First-principles data

- La₂Rh₆Sb (space group C2/m): r²SCAN formation enthalpy -0.61 eV per atom
- Cs₂CeSc₂Se₆ (space group C2/m): r2SCAN+rVV10 formation enthalpy -1.87 eV per atom
- Eu₃GdV₄O₁₆ (space group C222): r²SCAN formation enthalpy -3.05 eV per atom
- Sr2AuSi2 (space group C2/m): r²SCAN formation enthalpy -0.64 eV per atom
- CoFeF₄ (space group P2₁/c): r2SCAN+U formation enthalpy -2.45 eV per atom
- Sc₂PTe (space group P6₃/mmc): r²SCAN formation enthalpy -1.61 eV per atom
- YNb2Ni9 (space group R-3m): r²SCAN formation enthalpy -0.24 eV per atom
- La₂Mg₄PtAu (space group Amm2): r²SCAN formation enthalpy -0.65 eV per atom
- La₇Ru₃ (space group Pnma): r²SCAN formation enthalpy -0.30 eV per atom
- Na3CeI4Br2 (space group C2): r2SCAN+U formation enthalpy -1.70 eV per atom
- Y₅Ni (space group C2/m): r²SCAN formation enthalpy -0.05 eV per atom
- Sc₃IrGa₃Sn₂ (space group P6̄2m): r²SCAN formation enthalpy -0.70 eV per atom
- Fe₂RhIr (space group P4/mmm): r²SCAN formation enthalpy -0.21 eV per atom
- KPbAs (space group P6₃mc): r2SCAN+rVV10 formation enthalpy -0.46 eV per atom
- Sc₆Ge₂PSe₃ (space group C2/m): r²SCAN formation enthalpy -1.57 eV per atom
- Y₅PdSb₂ (space group Pnma): r2SCAN+rVV10 formation enthalpy -0.97 eV per atom
- ScPtAl₅ (space group P4/mmm): r²SCAN formation enthalpy -0.67 eV per atom
- In(OH)₃ (space group R3̄): r²SCAN formation enthalpy -1.37 eV per atom [measured: In(OH)3 (Im-3): formation enthalpy = -895 kJ/mol (298 K)]
- BaSrZn10 (space group Pmmm): r²SCAN formation enthalpy -0.20 eV per atom
- Na₃YbBr₆ (space group C2): r2SCAN+rVV10 formation enthalpy -1.82 eV per atom
- AgTi₂S₄ (space group C2/m): r²SCAN formation enthalpy -1.27 eV per atom
- BaCaPdSi₃ (space group Fmmm): r²SCAN formation enthalpy -0.65 eV per atom
- LaPd₂ZnAl (space group P4/nmm): r²SCAN formation enthalpy -0.79 eV per atom
- LaCo₂In (space group Pmma): r²SCAN formation enthalpy -0.22 eV per atom